Calculated properties

Crystal, Case, Functional, Remark, Result
dissociation of adsorbed HCOOH into adsorbed HCOO and H on Ir(211), -, rev-vdW-DF2, -, "stretched O-H bond length in the TS geometry (bond breaking) 1.57 angstrom; magnitude of the imaginary vibrational wavenumber at the saddle point, slab kept rigid 88 cm^-1; net adsorbate charge at the transition state from Bader analysis -0.32 e; ZPE correction to Ea,fwd -0.15 eV"
dissociation of adsorbed MoO(OH)Cl₂ into adsorbed MoO₂Cl₂ and H on Mo(111), -, rev-vdW-DF2, -, "stretched O-H bond length in the TS geometry (bond breaking) 1.28 angstrom; magnitude of the imaginary vibrational wavenumber at the saddle point, slab kept rigid 1439 cm^-1; net adsorbate charge at the transition state from Bader analysis -2.02 e; ZPE correction to Ea,fwd -0.16 eV"
dissociation of adsorbed COOH into adsorbed CO₂ and H on Co(0001), -, rev-vdW-DF2, -, "stretched O-H bond length in the TS geometry (bond breaking) 1.42 angstrom; magnitude of the imaginary vibrational wavenumber at the saddle point, slab kept rigid 1416 cm^-1; net adsorbate charge at the transition state from Bader analysis -0.62 e; ZPE correction to Ea,fwd -0.23 eV"
the reaction CH3CHOH* → CH3CHO* + H* on Rh(111), -, rev-vdW-DF2, -, "stretched O-H bond length in the TS geometry (bond breaking) 1.47 angstrom; magnitude of the imaginary vibrational wavenumber at the saddle point, slab kept rigid 932 cm^-1; net adsorbate charge at the transition state from Bader analysis -0.20 e; ZPE correction to Ea,fwd -0.22 eV"
dissociation of adsorbed CH₃C(CH₃)OH into adsorbed CH₃C(CH₃)O and H on Ru(0001), -, rev-vdW-DF2, -, "stretched O-H bond length in the TS geometry (bond breaking) 1.41 angstrom; magnitude of the imaginary vibrational wavenumber at the saddle point, slab kept rigid 1278 cm^-1; net adsorbate charge at the transition state from Bader analysis -0.44 e; ZPE correction to Ea,fwd -0.22 eV"
reaction H2O* + O* → 2 OH* on Si-terminated tetragonal MoSi2(112) precovered with 14.5 O per nm², surface cell area 1.24 nm², rev-vdW-DF2, the layer has a lower arrangement that the search missed; the surface itself rearranges; the layer rearranges into a lower form than its reference; may include a further rebuilding of the surface, "stretched O-H bond length in the TS geometry (bond breaking) 1.23 angstrom; H–O distance in the transition state, forming bond 1.24 angstrom; magnitude of the imaginary vibrational wavenumber at the saddle point, slab kept rigid 693 cm^-1; net adsorbate charge at the transition state from Bader analysis -1.52 e; ZPE correction to Ea,fwd -0.11 eV"
CHOH* → HCO* + H* on Al/Co-terminated CoAl(110), -, rev-vdW-DF2, -, "stretched O-H bond length in the TS geometry (bond breaking) 1.45 angstrom; magnitude of the imaginary vibrational wavenumber at the saddle point, slab kept rigid 987 cm^-1; net adsorbate charge at the transition state from Bader analysis -0.32 e; ZPE correction to Ea,fwd -0.18 eV"
elementary step *H₂O + *O → 2 *OH over Cu(111), -, rev-vdW-DF2, -, "stretched O-H bond length in the TS geometry (bond breaking) 1.38 angstrom; H–O distance in the transition state, forming bond 1.11 angstrom; magnitude of the imaginary vibrational wavenumber at the saddle point, slab kept rigid 377 cm^-1; net adsorbate charge at the transition state from Bader analysis -1.08 e; ZPE correction to Ea,fwd -0.09 eV"